Simulation summary

SiH2Cl adsorbed on Si-terminated CoSi2(111) precovered with 4.0 (Cp) per nm², 1.49 nm² cell by RPBE//rev-vdW-DF2 (remark: the same calculation in rev-vdW-DF2 missed its lab check on clean surfaces; the surface itself rearranges) => formation energy (against SiH4(g), HCl(g) and H2(g)) 0.36 eV
an O vacancy with added N near the interface of amorphous Al2O3 on amorphous InGaZnO4, 1.6 Å into the amorphous InGaZnO4 from interface 2 by r2SCAN meta-GGA (remark: one site in one model; a metastable level in HSE06; the glass itself may hold the carrier; includes a wider rearrangement of the stack; an unsure charge correction; the same calculation in HSE06 missed its lab check) => transition level above valence band of amorphous InGaZnO4 (+3/+2) 1.26 eV
alpha-Al2O3 [R-3c], Ga on Al's site, charge +1, spin 1/2, about C1 symmetry, nucleus: Al with 6 O at 1.85 to 1.97 Å, 3.33 Å from the atom with the most spin by HSE06 hybrid DFT => net spin on the atom (in its Voronoi cell) -0.001 electrons, net s spin on the atom (in its PAW sphere) -0.001 electrons, net p spin on the atom (in its PAW sphere) -0.001 electrons
Co on W's site beside a vacancy of S in free-standing monolayer 2H-WS2 by HSE06 hybrid DFT (remark: such values missed their lab check) => transition level above valence band (+1/0) 0.36 eV, transition level below conduction band (+1/0) 2.00 eV, transition level relative to the vacuum level (+1/0) -5.75 eV, transition level above valence band (0/-1) 1.42 eV, transition level below conduction band (0/-1) 0.95 eV, transition level relative to the vacuum level (0/-1) -4.70 eV
P21/c ZrO2 with 6.25% of the cations replaced by Dy, charge-balanced by O vacancies at 1.56% site concentration, cell and ions relaxed to zero stress, single Zr30Dy2O63 SQS cell by r2SCAN+rVV10 => mean static permittivity (at fixed strain) 19.3, lowest principal static permittivity (at fixed strain) 16.3, middle principal static permittivity (at fixed strain) 20.1, highest principal static permittivity (at fixed strain) 21.7
pair of bare W(110) and, as its reference, amorphous SiO2 with 4.1 OH/nm², initial uptake of HfCl4 after the inhibitor benzaldehyde (100 Pa; a layer with a one-molecule gap in each cell wherever it stays), precursor partial pressure 10 Pa by transition-state theory on rev-vdW-DF2//r2SCAN+rVV10 (no better than guessing on published processes) (remark: this method missed its lab check on sticking probabilities; first steps on ideal surfaces, not a film's selectivity; one patch of a glass that a learned potential made; the slab has a lower form; this approach missed its lab check on selectivity; uptake on W(110) may be too high) => log10 of the uptake rate on W(110) over that on SiO2 (150 °C) 0.1, log10 of the uptake rate on W(110) over that on SiO2 (250 °C) 0.4, log10 of the uptake rate on W(110) over that on SiO2 (350 °C) 1.0
an extra Cd atom in hydrogenated amorphous silicon nitride (SiN:H) with 20% H, charge +2, Fermi level at mid-gap, mean over cells' lowest sites by r2SCAN meta-GGA (remark: not checked against measurements; the glass is a bond-switching model) => solution energy (against bulk Cd) 2.61 eV, solution energy (against a free Cd atom) 1.54 eV
gas-phase dissociative electron attachment e⁻ + RhH(chd) → Rh(chd)⁻ + H, chd: 1,3-cyclohexadiene by B2GP-PLYP-D3(BJ)//ωB97X-D3(BJ) (remark: not checked against measurements; spin-contaminated) => thermochemical threshold energy at 0 K 2.75 eV
PtSi(101) [Pnma], outer planes as cut: Si/Pt2/Pt/Pt at depths of 0.0/0.2/1.7/1.8 Å, axes: 5.7 × 3.6 × 6.0 Å by RPBE//rev-vdW-DF2 (remark: not checked against measurements) => surface energy (at mid-range chemical potentials) 1.32 J/m²
oxygen vacancy with 2 incorporated hydrogen atoms near the interface of monoclinic HfO2(001) on amorphous SiO2, at a depth of 1.5 Å in monoclinic HfO2 from interface 1 by HSE06 hybrid DFT (remark: one site in one model; not checked against measurements) => binding energy (positive if bound) relative to 2 free H atoms (Fermi level at the CBM of monoclinic HfO2) 6.45 eV
Sn at the Cu/rock-salt TaN coincidence interface (Cu(111) ∥ TaN(111), Ta-terminated), most favorable segregation site, 1 solute per 0.72 nm², supercell with 13:9 surface cells, rotation angle 13.9°, in-plane strains in TaN of -2.3% and -2.3% by r2SCAN meta-GGA (remark: an idealized interface, with no sites tried inside the TaN; the partner has distorted) => shortest Sn-Cu distance from the solute 2.62 Å, Bader charge of the Sn solute 0.31 e, Voronoi volume of the Sn solute 12.9 Å³
Br-terminated Si(100)-(2×1) (one Br per dimer atom), one impact of a neutral 25 eV Ar atom, incident along the normal, aimed at a point 0.1 Å from the highest atom, which is Br, on a line that passes 0.10 Å from Br 2.1 Å above the top and 0.70 Å from Si at the top, slab at 0 K, depths below the host's highest atom, negative above it by r2SCAN molecular dynamics (remark: one trajectory, not a mean) => gain in potential energy (at 1.2 fs) -0.01 eV, gain in potential energy (at 7.1 fs) 0.03 eV, gain in potential energy (at 13 fs) 0.69 eV, gain in potential energy (at 19.2 fs) 5.44 eV, gain in potential energy (at 26.8 fs) 17.85 eV, gain in potential energy (at 33.9 fs) 6.75 eV
substitutional Ge at the Ti site 4.0 Å below the Al-terminated Al3Ti(110) surface, Ge displaced from the lattice site after relaxation by rev-vdW-DF2 (remark: this method missed its lab check on pure metals) => substitution energy (Ge taken from solid Ge, Ti returned to solid Ti) 1.93 eV
tetragonal rutile SnO2, migration of the F interstitial, path: the lowest for long-range travel along one line, charge +1 by r2SCAN meta-GGA (remark: a rival form or path lies close; not checked against measurements) => lowest principal value of the saddle's elastic dipole less the ground state's orientation average (positive if it expands the crystal) -6.5 eV, middle principal value of the saddle's elastic dipole less the ground state's orientation average (positive if it expands the crystal) -0.1 eV, highest principal value of the saddle's elastic dipole less the ground state's orientation average (positive if it expands the crystal) 8.1 eV
amorphous InGaZnO4 of low density (5.24 g/cm³), Ga atom (bonded to 5 O; 3.66 Å from the defect) at an O vacancy holding one H (charge +1; as H on metal; the missing O was bonded to 1 Ga and 2 Zn; nearest metals Ga at 1.6 Å, Zn at 2.0 Å, Zn at 2.1 Å, Zn at 3.4 Å and Ga at 3.6 Å) by HSE06 on r2SCAN geometries (remark: such values missed their lab check; a learned potential made the glass; the sign means little, as η is near 1) => quadrupole coupling C_Q of ⁷¹Ga -12.8 MHz
gaseous IrO, name: iridium monoxide by binary-encounter-Bethe (BEB) theory on Hartree-Fock orbitals with an ωB97M-V threshold (remark: not checked against measurements; Hartree-Fock's electronic state may differ from DFT's; a ground state's spin is unsure) => electron-impact ionization rate coefficient (Maxwellian electrons, kT = 2 eV) 2.4e-16 m³/s, electron-impact ionization rate coefficient (Maxwellian electrons, kT = 3 eV) 1.8e-15 m³/s, electron-impact ionization rate coefficient (Maxwellian electrons, kT = 5 eV) 1.1e-14 m³/s, electron-impact ionization rate coefficient (Maxwellian electrons, kT = 10 eV) 5.4e-14 m³/s
hydroxylated monoclinic HfO2(-111) surface (2.3 terminal OH/nm², 2.3 bridging OH/nm²), intact adsorbed H2S, adsorbed at an areal density of 0.76/nm² by r2SCAN on r2SCAN+rVV10 geometries => shift of the vacuum level by the adsorbate (relative to the adsorbate-free surface) -0.06 eV
surface reaction MoO2(NH)Cl(ads) → MoO2Cl(ads) + NH(ads) on Mo/N-terminated β-Mo2N(001) by rev-vdW-DF2 (remark: this method missed its lab check; the program warned about an electronic state) => activation barrier from the adsorbed reactant 1.08 eV
CH3F* → CH3* + F* on the N-terminated ε-TaN(10-11) surface by r2SCAN+rVV10//rev-vdW-DF2 (remark: not checked against measurements) => reaction energy (each species adsorbed separately) -3.15 eV
MoF6(ads) on B-precovered Mo(110) with an B areal density of 23.2 × 10^14 cm⁻², cell cross-section 1.12 nm^2 by optB88-vdW//rev-vdW-DF2 (remark: the same calculation in rev-vdW-DF2 missed its lab check on clean surfaces) => adsorption energy (negative if bound) -0.53 eV
amorphous Ta2O5 with 4.7 OH per 100 Å² of surface, reaction [C2H3O2]* + Ru(tmm)(CO)3 → [C2H3O2]Ru(tmm)(CO)2* + CO (Ru(tmm)(CO)3 = tricarbonyl(trimethylenemethane)ruthenium) at a full inhibitor layer of acetic acid (bound by AcOH + OH* → C2H3O2* + H2O; 3.9 per nm²), simulation cell cross-section 1.27 nm² by HSE06-D3(BJ)//r2SCAN+rVV10 (remark: not checked against measurements; one patch of a glass that a learned potential made; the slab has a lower form) => reaction energy (from the separated reactants to the adsorbed products) 0.36 eV, reaction energy (from the separated reactants to the separated products) 0.67 eV
clean RuAl(110) slab, O atom (bonded to C; one of 3 alike) of intact adsorbed Mo(CO)6, adsorbed at an areal density of 1.00/nm² by r2SCAN ΔSCF on r2SCAN+rVV10 geometries (remark: not checked against measurements; at best metastable, as a reacted form is lower; a charge-transfer final state, so the main line may lie higher) => core-level O 1s binding-energy shift (relative to O bonded to C in gaseous hexacarbonylmolybdenum, after adding the adsorbate-free surface's work function) -2.52 eV, final-state (screening) part of the O 1s shift (relative to O bonded to C in gaseous hexacarbonylmolybdenum, after adding the adsorbate-free surface's work function) -2.13 eV
Ta-doped 2H-WSe2 monolayer (free-standing) with Ta replacing W and a neighbouring adsorbed H atom by HSE06 hybrid DFT (remark: the same atoms are lower as another defect; a charge is only barely stable; such values missed their lab check) => transition level above valence band (0/-1) 2.00 eV, transition level below conduction band (0/-1) 0.07 eV, transition level relative to the vacuum level (0/-1) -3.47 eV, transition level above valence band (-1/-2) 2.50 eV, transition level below conduction band (-1/-2) -0.42 eV, transition level relative to the vacuum level (-1/-2) -2.97 eV
BSG (Si30B8O72, B:Si = 4:15), one Ar atom, at one cell's limiting aperture, a ring window of 8 Si and 8 O atoms, centered 2.04 Å from the closest atom of the undeformed glass, nearest contact Ar–O 2.73 Å by transition-state theory on r2SCAN+rVV10 (remark: not checked against measurements; the glass is a bond-switching model; uncertain by an order of magnitude or more; a real film may be far more permeable) => log10 of the permeability in mol/(m s Pa) (that cell's, dilute gas, 200 °C) -22.9, log10 of the permeability in mol/(m s Pa) (that cell's, dilute gas, 400 °C) -20.1, log10 of the permeability in mol/(m s Pa) (that cell's, dilute gas, 900 °C) -17.2